Q: What does r2SCAN with HSE06 band edges give for the Zr_Ti defect in anatase TiO2 [I41/amd] (chemical potentials referenced to the elemental phases) (remark: not checked against measurements)?
A: The formation energy with the Fermi level at midgap is -0.72 eV and the lowest-formation-energy charge state at midgap is 0.00 e.

Task: estimate the ωB97M-V//ωB97X-D3(BJ) result for gaseous AlH(NMe2)2 (name: bis(dimethylamido)hydridoaluminium).
Answer: N 2p character of the vertically ionized orbital 77 %, H 1s character of the vertically ionized orbital 19 % and r_rms (ionized orbital, vertical ionization) 2.3 angstrom

Q: What does RPBE//rev-vdW-DF2 give for the decomposition of surface-bound CNH to surface-bound CN and hydrogen adatom on Mo(111)?
A: The forward barrier Ea,fwd, referenced to the adsorbed reactant is 0.96 eV.

Q: What does r2SCAN-D4//ωB97X-D3(BJ) give for gaseous c-C5HF7 (name: 1,3,3,4,4,5,5-heptafluorocyclopentene)?
A: The adiabatic IP is 10.92 eV.

Q: What does r2SCAN-D4//ωB97X-D3(BJ) give for Cl atom loss from gaseous ZrH2Cl to form ZrH2 (remark: not checked against measurements; a structure keeps a stray imaginary mode)?
A: The dissociation energy at 0 K is 5.29 eV.

Task: estimate the CCSD(T)//PBE0-D3(BJ) result for the gas-phase reaction PH3 → PH + H2 (remark: not checked against measurements).
Answer: molar enthalpy of reaction, Δ_rH_m, at 298 K 225.1 kJ/mol

Q: What does r²SCAN give for V_O + 2 F near the a-Al2O3/a-SiO2 interface (1.2 Å into the a-Al2O3 from interface 1) (remark: one site in one model; a nearby site is lower; a lower state of another sort isn't counted; includes a wider rearrangement of the stack; a lower structure may be missing; not checked against measurements)?
A: The binding energy (positive if bound) relative to 2 separate atoms of interstitial F 5.1 Å into the amorphous Al2O3, Fermi level at the VBM of amorphous Al2O3 is 2.37 eV and the binding energy (positive if bound) relative to 2 separate atoms of interstitial F 5.1 Å into the amorphous Al2O3, Fermi level at mid-gap of amorphous Al2O3 is 3.00 eV.

Q: What does HSE06 + Boltzmann transport with a constant relaxation time give for intermetallic LuPb3 [Pm-3m] (r2SCAN lattice parameters and atomic positions) (remark: the same calculation in r2SCAN missed its lab check on Hall coefficients for a constant mean free path)?
A: The initial slope dρ_H/dB of the ordinary Hall resistivity at 295 K (negative if electron-like) is 1.06 ×10⁻¹⁰ m³/C.

Q: What does RPBE on r2SCAN geometries give for Mo at an Pd site in a-Pd80Si20 (averaged over sites) (remark: the same calculation in r2SCAN missed its lab check; a learned potential made the glass; only 1 site gave a value; sites were chosen for an easy hop of the host's atom)?
A: The vacancy-mechanism activation energy referenced to Pd self-diffusion, ΔEm − Eb with Eb positive for attraction is 0.13 eV.

Task: estimate the RPBE//PBE0-D3(BJ) result for the gas-phase reaction CH2CHCCH → CHCCCH + H2 (remark: not checked against measurements).
Answer: 298 K enthalpy of reaction 155.2 kJ/mol

Task: estimate the PBE0-D3(BJ)/SMD//B3LYP-D4 with 12 explicit outer waters result for the binding of CH2N5⁻ to [Au(H2O)2]⁺ in water to form [Au(CH2N5)(H2O)] and H2O (ligand, in any protonation state: 5-aminotetrazolate) (remark: the same calculation in ωB97M-V/SMD missed its lab check; the method's mean absolute error on like measurements is 2.2 log units).
Answer: log10 K_assoc at T = 25 °C 14.2

Q: What does r2SCAN ΔSCF give for the metal atom (of those within 4 Å) whose 1s level changes most at interstitial H (charge +1) in amorphous InGaO_x (In/Ga = 2/1) (remark: not checked against measurements; a learned potential made the glass; without the cell's charged background, about 0.2 eV higher per unit of positive charge; some sites include a lasting rearrangement of the glass)?
A: The average In 3d binding energy shift for 6 sites occupied by In, with respect to the In average in the defect-free film is 0.25 eV, the In 3d XPS binding-energy shift from the element's average in the defect-free film (lowest of 6 sites occupied by In) is -0.21 eV and the In 3d core-level shift (CLS) from the mean In 3d BE of the defect-free film, maximum across the 6 sites that are In is 0.45 eV.

Task: estimate the r2SCAN on r2SCAN+rVV10 geometries result for the reaction Si-O + NH3 → Si-NH2 + H-O of one molecule with one Si-O bond in amorphous silicon oxycarbide with 9% C and no H (modelled as Si42C10O64) (at one 1.66 Å bond picked as typical, with the attacked Si bonded to 3 O and 1 C, and the leaving O to 2 Si at an angle of 129° to the bond) (remark: the same calculation in r2SCAN+rVV10 missed its lab check on reaction energies; the glass is a bond-switching model).
Answer: E(product) − E(empty glass) − E(free molecule) 1.20 eV

Task: estimate the ωB97M-V//ωB97X-D3(BJ) result for the dissociation of gas-phase WO2H2⁺ into WO2H⁺ and H (remark: not checked against measurements).
Answer: dissociation energy D_0 0.80 eV

Q: What does scalar-relativistic PBE0 give for an isolated pair of neutral Y and Pt atoms (lowest electronic state found, relative to the separate atoms) (remark: not checked against measurements; lacks spin-orbit coupling, which matters here)?
A: The interatomic potential at 1.8 Å is -0.348 eV and the interatomic potential at 2 Å is -3.906 eV.

Q: What does PBEsol ΔSCF on r2SCAN+rVV10 geometries give for a Mo atom (in F5Mo; bonded to 5 F, and to Ir of the surface) of the adsorbed product of the step MoF6 → MoF5* + F* on clean (111) surface of iridium (adsorbed at a surface density of 0.98 × 10¹⁴ per cm²) (remark: not checked against measurements; the product may have lower forms; less sure for a transition metal in a compound)?
A: The EB(Mo 3d5/2) + Φ(adsorbate-free surface) − EB(Mo 3d5/2 of Mo bonded to 6 F in gas-phase MoF6) is -6.91 eV.

Task: estimate the B2GP-PLYP-D3(BJ)//ωB97X-D3(BJ) result for the gas-phase ion-pair formation e⁻ + GaH2(OtBu) → GaH(OtBu)⁺ + H⁻ + e⁻ (remark: not checked against measurements).
Answer: 0 K thermochemical limit for the reaction 9.43 eV

Task: estimate the ωB97M-V//r2SCAN+rVV10 result for the reaction [C2H5O]* + HfCl4 → Cl* + [C2H5O]HfCl3 at a full inhibitor layer of ethanol (bound by EtOH + OH* → C2H5O* + H2O; 5.9 per nm²) on a-HfO2 slab with 6.7 surface OH per nm² (A = 1.19 nm² per cell) (remark: not checked against measurements; one patch of a glass that a learned potential made).
Answer: overall reaction energy, separated reactants to separated products -0.31 eV

Task: estimate the B3LYP-D4/C-PCM result for the second intermediate in the aqueous cleavage of the B-O bond of B(OH)F-OSi(OH)3 (a cluster model of borosilicate glass) by H3PO4 (3 further explicit waters, etchant at 1 mol/L, associative path; at this point: adduct).
Answer: B–O_LG distance (LG: leaving group) 1.609 angstrom

Q: What does r2SCAN ΔSCF on HSE06 geometries give for an As atom (bonded to 3 Ga at 2.45 to 2.51 Å; 0.6 Å into the GaAs from the interface) in a stack of HfO2/GaAs(110) interface (remark: atoms' shifts narrowly missed their lab check; one small model of the interface)?
A: The As 3d core-level shift with respect to the mean binding energy in the GaAs interior is -0.22 eV.

Q: What does ωB97X-D3(BJ) (ωB97X-V for some structures) give for an intermediate of the gas-phase ligand exchange Mo(N(CH3)2)4 + BH3 → MoH(N(CH3)2)3 + BH2N(CH3)2 (spin multiplicity 1, containing both the breaking and the forming bonds)?
A: The ΔS(298 K, 1 bar) relative to separated reactants is -174.7 J/(mol K).

Task: estimate the ωB97M-V//ωB97X-D3(BJ) result for the gas-phase dissociative ionization e⁻ + SiF3(NHMe) → SiF3 + NHMe⁺ (rearranged) + 2 e⁻ (remark: not checked against measurements).
Answer: 0 K thermochemical limit for the reaction 10.80 eV

Q: What does LC-ωPBE-D3(BJ)/SMD//B3LYP-D4 give for the process HF + SiCl(OSiH3)3 → SiFCl(OSiH3)2 + SiH3(OH) in the aqueous phase (undissociated species, c = 1 mol/L, pure H2O as implicit solvent only) (remark: checked against only a few measurements; the continuum hydrates HF too weakly)?
A: The free energy of reaction ΔGr (T = 25 °C) is -15.2 kJ/mol.

Q: What does r2SCAN+rVV10 give for defect-pyrochlore KNbO3 (stress-free, space group Cc) (remark: not checked against measurements; the defect-pyrochlore cell's phonons weren't tested)?
A: The mean potassium–ligand distance is 2.712 angstrom, the effective coordination number (ECoN) of K is 6, the mean niobium–ligand distance is 1.977 angstrom and the effective coordination number (ECoN) of Nb is 5.8.

Q: What does HSE06 + Boltzmann transport with a constant mean free path give for alpha-WB [I41/amd] (r2SCAN lattice parameters and atomic positions) (remark: not checked against measurements)?
A: The transverse ordinary magnetoresistance Δρ/ρ0 (three-axis mean, B × mean free path = 100 T·nm) is 1.1 %, the transverse ordinary magnetoresistance Δρ/ρ0 (three-axis mean, B × mean free path = 1000 T·nm) is 35 %, the longitudinal Lorentz-force magnetoresistance Δρ/ρ0 (three-axis mean, B × mean free path = 100 T nm) is 0.59 % and the longitudinal Lorentz-force magnetoresistance Δρ/ρ0 (three-axis mean, B × mean free path = 1000 T nm) is 20 %.

Q: What does HSE give for the O-site F dopant in amorphous InGaZnO (In/Ga/Zn = 2/1/3) (nearest neighbors of the original O atom: Ga (1.86 Å), Zn (1.99 Å), Zn (2.07 Å), In (2.24 Å), EF = EC, vs. ½F2 and ½O2) (remark: a learned potential made the glass; not checked against measurements; one site in one model)?
A: The defect formation energy, q = +1 is -0.19 eV and the defect formation energy, q = -1 is 1.03 eV.

Task: estimate the PBEsol on rescaled r2SCAN geometries result for one C atom captured by the Al monovacancy in intermetallic OsAl [Pm-3m] (4 Os and 1 Al around C, counting Al vacancy formation relative to pure Al, C supplied by CH4 with loss of H2) (remark: not checked against measurements).
Answer: solution energy without ZPE correction 5.19 eV and zero-point-corrected dissolution energy (zero-point term from r²SCAN) 4.64 eV

Q: What does GGA-PBEsol give for Si on Hf's site in a stack of amorphous HfO2 between Ti3AlC(001) electrodes (3.2 Å from the electrode's outer plane at interface 1, in the amorphous HfO2, at a site bonded to 1 Al + 5 O, 7.2×10¹³ per cm²) (remark: one site in one model)?
A: The Bader electrons gained by the electrode from the defect is -0.15 and the Bader charge of the Si atom is 3.21 e.

Task: estimate the transition-state theory on optB88-vdW//r2SCAN+rVV10 result for MoO2Cl2 adsorbed on a full inhibitor layer of HCOOH (bound by HCOOH → CHO2* + ½ H2; 5.6 per nm²) on bare TiN(100) (1.78 nm² cell, gas at 10 Pa) (remark: not checked against measurements; with estimated vibrations).
Answer: log10(θ) at adsorption-desorption equilibrium for the intact molecule, 400 °C, reactions ignored -8.7

Q: What does harmonic transition-state theory on RPBE//rev-vdW-DF2 give for the SiF3* → SiF2* + F* step on the Ni-terminated δ-Ni2Si(100) slab (axes b < a < c)?
A: The log10 of the forward rate constant in s⁻¹ at 200 °C is 2.6, the log10 of the forward rate constant in s⁻¹ at 300 °C is 4.4, the log10 of the forward rate constant in s⁻¹ at 400 °C is 5.7 and the log10(k_rev/s⁻¹) at 300 °C, per site at unit coverages is 9.3.

Q: What does a collision-limit estimate on PBE0-D3(BJ) give for the gas-phase reaction Pd(allyl)2 → Pd(allyl) + allyl (remark: not checked against measurements)?
A: The log10(k∞,max/s⁻¹) at 200 °C is -11.2, the log10(k∞,max/s⁻¹) at 300 °C is -5.6 and the log10(k∞,max/s⁻¹) at 400 °C is -1.8.

Q: What does HSE06 (partly with r2SCAN force constants) + T-matrix give for Zr on Si's site in diamond cubic Si [Fd-3m] (neutral, Zr relaxed off the site) (remark: not checked against measurements; from a small supercell, whose images affect the defect strongly)?
A: The resonant frequency of phonon–defect scattering is 2.4 THz.